cubic intermetallic Ni₂NbAl (Fm3̄m) by OFR2 => ΔHf -0.45 eV per atom